{"compound": "AlGa2In3N6", "space_group": "Cm", "method": "r2SCAN+D3(BJ)", "energy of formation [eV/atom]": -0.51}
{"compound": "Co2MgO3", "space_group": "P3m1", "method": "DFT-PBE", "remark": "not the ground state", "lowest optical phonon at the zone centre (negative if imaginary) [cm⁻¹]": 74.21}
{"compound": "HfO6Sr2Ti", "space_group": "P4/mmm", "system": "-0.8% biaxial strain parallel to (001)", "method": "DFT-PBEsol", "energy relative to the unstrained cell [meV/atom]": 2.329, "mean in-plane stress, positive in tension [GPa]": -3.419}
{"compound": "Ge2HfO8Zr", "space_group": "I-4", "system": "ε_biax = -4.5% in the (001) plane, all other strains zero", "method": "DFT-PBE", "remark": "doubtful", "hole mass (harmonic mean over directions) [m_e]": 1.401, "energy relative to the unstrained cell [meV/atom]": 85.91}